a free-standing (101) film of 8 cation layers cut from polar orthorhombic (Pca21) HfO2 (polar axis c, with 3 × (O added as a peroxide) on each face per 36 Å² cell) was studied in r²SCAN+rVV10 (remark: not checked against measurements; it may have no barrier to the lower form; only metastable), where its bond length averaged over cation layer 7 counting inward from the face toward which the polarization points equals 2.115 Å and its bond length averaged over cation layer 8 counting inward from the face toward which the polarization points equals 2.137 Å.